Simulation summary

According to hybrid DFT (HSE06), the (100) surface of TaNi5 (space group Cmmm) (9.0 Å film) (remark: doubtful: it includes the strain energy of another functional's geometry) has a surface energy per unit area of 2.56 J/m^2.

At the PBEsol+D3(BJ) level, the (010) surface of NaHClBr (space group Cm) (4.4 Å film) (remark: doubtful: it includes the strain energy of another functional's geometry) shows a surface energy per unit area of 0.25 J/m^2.

According to DFT (r2SCAN), YbGa(110) surface (space group #221) (10.0-Å-thick slab) (remark: doubtful: two programs disagree under PBEsol) has a surface energy per unit area of 0.87 J/m^2.

At the PET-OMat-S (machine-learned potential) level, the (100) surface of Ni7Al (space group I4/mmm) (7.0 Å film) shows a surface energy per unit area of 2.36 J/m^2.

At the DFT-LDA level, Zr₃Al₂(100) surface (space group #136) (3.8-Å-thick slab) (remark: doubtful: it includes the strain energy of another functional's geometry) shows a surface energy per unit area of 2.11 J/m^2.

At the DFT-LDA level, the (100) surface of GaAlBAs3 (space group Imm2) (7.5 Å film) (remark: doubtful: it includes the strain energy of another functional's geometry) shows a surface energy per unit area of 0.86 J/m^2.

According to DFT (r2SCAN), the (010) surface of NaAgN2O4 (space group Fdd2) (8.3 Å film) has a surface energy per unit area of 0.29 J/m^2.

According to hybrid DFT (HSE06), the (101) surface of Zr4AuGe (space group P4/mcc) (8.4 Å film) (remark: doubtful: it includes the strain energy of another functional's geometry) has a surface energy per unit area of 1.72 J/m^2.

According to MACE-MPA-0 (machine-learned potential), Mg₈Pt₂Ni(110) surface (space group #12) (4.3-Å-thick slab) has a surface energy per unit area of 0.88 J/m^2.

At the MEAM (force field) level, the (100) surface of Fe3Pt (space group I4/mmm) (9.1 Å film) shows a surface energy per unit area of 2.69 J/m^2.

According to r2SCAN+D4, Cu₂O(100) surface (space group #63) (7.4-Å-thick slab) has a surface energy per unit area of 0.70 J/m^2.

At the vdW-DF2 level, the (101) surface of Ti3ZnAl2 (space group P4/mmm) (10.8 Å film) (remark: doubtful: it includes the strain energy of another functional's geometry) shows a surface energy per unit area of 1.60 J/m^2.